Computed values

LaSb3Se6 (P21/m, #11), (10-1) slab / the study of adsorption in HSE06+D4 (starting from r2SCAN+rVV10's structures) / E_ads of CO (HSE06+D4) -0.14 eV
DyCu2Ge2 (I4/mmm, #139) / r²SCAN / bulk elastic modulus 113 GPa
ScGeTe4 (Cmc21, #36) / rev-vdW-DF2 / density 5.94 g/cc / ΔE vs. competing phases 47 meV atom⁻¹ / density of states at the Fermi level 0.35 per eV per atom
Ta4Pd3Te16 (C2/m, #12), (101) slab / r2SCAN+rVV10 / surface energy γ 0.27 J/m2
K2Sn2Se5 (C2/c) / r2SCAN+rVV10 / density 4.42 g/cc / ΔE vs. competing phases -7 meV atom⁻¹ / cohesive energy per atom 3.34 eV per atom
HfTaN2 (P4/mmm) / r²SCAN / net spin moment 0.00 μ_B/atom
Sr4Mo3O10 (I4/mmm, #139) / r²SCAN / net spin moment 0.00 μ_B/atom
HfNbO4 (I41md), (100) surface / r2SCAN+rVV10 / surface energy γ 1.05 J/m2
Hf2C (P-3m1, #164), (0001) slab, slab: large / RPBE / DFT-RPBE adsorption energy E_ads of H -1.304 eV
TaBe3 (R-3m, #166), (0001) slab / r²SCAN / H adsorption energy (r2SCAN) -1.05 eV / E_ads of OH (r2SCAN) -1.783 eV / E_ads(H) − E_ads(OH) (r²SCAN) 0.73 eV
SnTeS (P21/c, #14) / HSE06 with spin-orbit coupling / energy gap Eg from the HSE06 hybrid functional with spin–orbit interaction 1.50 eV / VBM spin splitting (HSE06) 0.000 meV / linear spin-splitting coefficient at the valence band maximum (HSE06) 0.00 eV Å / Rashba-like share of the spin pattern at the top of the valence band (HSE06 hybrid functional) 0.00 % / HSE06 spin splitting at the conduction band minimum 0.000 meV / linear spin-splitting coefficient at the conduction band minimum (HSE06) 0.00 eV Å
Mg2Si2Sb3P (C2, #5) / HSE / calculated min. direct gap 1.38 eV / calculated fundamental gap including spin–orbit effects 1.28 eV / density 3.80 g/cc / ΔE vs. competing phases 106 meV atom⁻¹
Cu3NbTe4 (I-42m, #121) / r²SCAN / ΔEf -0.15 eV per atom
SrMgO2 (Pnma, #62), (102) slab / r²SCAN / ionization potential 3.62 eV
Nd2PdSb4 (P-4m2) / r2SCAN+rVV10 / G 30 GPa / Young's modulus of elasticity 80 GPa
Cu2GaBSe4 (I-4, #82), (102) slab / r2SCAN+rVV10 / surface energy γ 0.58 J/m2
In2SbAs (P-4m2, #115), Ge_As / a hydrogen-like model (on r2SCAN+rVV10's band mass) (remark: a hydrogen-like estimate) / EA − EV 0.04 eV / distance of the deepest charge transition level from the closer band edge 0.04 eV
CoNiSi4 (P4/mmm, #123), He_i / r²SCAN / single-atom helium binding energy in the host -1.88 eV / V(host + one He atom) − V(host) 3.7 Å³ / ΔM_tot of the cell on adding one He atom 0.00 Bohr magnetons
Zr6N5 (C2/m) / the RPA on the rivals' mixture (on r2SCAN's orbitals) / RPA energy with respect to decomposition products -1 meV atom⁻¹
Sr3Nb2O8 (R-3m, #166) / HSEsol / calculated min. direct gap 5.84 eV / density 4.83 g/cc / ΔE vs. competing phases 83 meV atom⁻¹
ZnInAsSe (R3m, #160), (10-14) slab / r2SCAN+rVV10 / surface energy γ 0.75 J/m2
Cu2CdSiSe3S (Cm), (001) surface / r²SCAN / surface energy γ 0.31 J/m2
Nd3Cu2Ga3 (Cmcm) / r²SCAN / density 7.35 g/cc / ΔE vs. competing phases 13 meV atom⁻¹ / density of states at the Fermi level 0.69 per eV per atom
orthorhombic LaYO3 (Pnma, #62), site: Y / r2SCAN+U ΔSCF, scaled to measurement / estimated lowest 4f→5d absorption energy of Ce³⁺ 2.52 eV